DFT results

* otherwise chlorine-covered silicon (001)-(2×1) surface, reaction H2Se(g) → SeH* + H* (dissociative adsorption) at the two atoms of one dimer (bare Si and bare Si), 2.36 nm² supercell: r2SCAN+rVV10 R(Se-Si) in the transition-state geometry, new bond 2.47 Å, R(H-Si) in the transition-state geometry, new bond 2.26 Å, d(Se–H) at the TS (bond cleaved) 1.59 Å, lower limit of the transition-state imaginary frequency 280 cm⁻¹
* ordered Hf0.5Zr0.5O2 (P-1, triclinic), substitutional Ge on the Zr site (Ge_Zr), ordered alloy: r2SCAN with HSE06 band edges + a polaron self-interaction correction (remark: the carriers may be the host's own; a charge may not be stable; the host's gap may be too narrow; the carriers probably lie mostly on the host's atoms) ε(2+/+) − E_v 0.72 eV, E_c − ε(2+/+) 4.66 eV
* the gas-phase dissociative ionization e⁻ + InMe3(PMe3) → InMe2(PMe3) + CH3⁺ + 2 e⁻: PBE0-D3(BJ)//ωB97X-D3(BJ) (remark: not checked against measurements) reaction threshold energy from thermochemistry at 0 K 12.69 eV
* bare Cu(100), ordered monolayer of the phosphonic acid C18H39O3P (R-PO(OH)2 → RPO3* + H2, R = octadecyl), 4.51 molecules per nm², 2 per cell: rev-vdW-DF2 (remark: this kind of calculation missed its lab check; such changes were mostly too negative) Φ_coated − Φ_uncoated -0.04 eV
* product complex of the gas-phase ligand exchange Rh(C2H4)2(acac) + Al(CH3)3 → Rh(C2H4)2(CH3) + Al(acac)(CH3)2, singlet; acac: acetylacetonate: PW6B95-D3(BJ)//ωB97X-D3(BJ) (remark: not checked against measurements) H − H(separated reactants) at 298 K -145.4 kJ mol⁻¹
* Na2PdH2 (I4/mmm, tetragonal), structure optimized with r2SCAN: DFT-HSE06 resistivity–mean free path product for transport along a, constant-λ approximation 74.7 ×10⁻¹⁶ Ω m², ρλ along the c axis at constant λ 737 ×10⁻¹⁶ Ω m², resistivity scaling figure of merit ρλ (constant-λ approximation, from orientation-averaged σ) 107 ×10⁻¹⁶ Ω m²
* Rh (Fm-3m), free-standing 1.76 nm thick (111) film, 8 atomic layers, with 8 H atoms/nm² adsorbed in an ordered layer on the top face, 300 K, current along [10-1]: DFT-r2SCAN (remark: not checked against measurements; magnetic here, unlike the bulk, perhaps spuriously; functionals differ widely on its moments) G_ball/W 37.8 G₀/nm, ballistic conductance normalised to cross-sectional area 1.67 ×10¹⁵ S/m², specific ballistic conductance (G/A) divided by its bulk value 0.720, conductivity relative to bulk at the same constant relaxation time 0.521, percentage of ballistic conductance carried by majority-spin electrons 50 %
* Zr2Si (I4/mcm), Zr-Si divacancy: r2SCAN + transition-state theory with r2SCAN vibrations (remark: this method missed its lab check on diffusion in compounds; its lowest form is 2 × Si vacancy plus Si on Zr's site; a lower path may exist; uses lower magnetic states in which it wasn't relaxed) log10 of the defect diffusivity in the basal plane in cm²/s at 300 °C -16.6